Simulation summary

When a complex of H in an interstitial position and a vacancy on the Ga sublattice in wurtzite gallium nitride [P6₃mc] (charge 0, spin 1, about Cs symmetry, nucleus: Ga with 4 N at 1.93 to 1.95 Å, 1.93 Å from the atom with the most spin, mean of 2 alike, the higher in isotropic coupling's size of 2 such) is calculated with PBEsol on HSE06 geometries, the quadrupole coupling eQVzz/h of ⁶⁹Ga is 10.2 MHz and the net spin on the atom (in its Voronoi cell) is -0.001 electrons.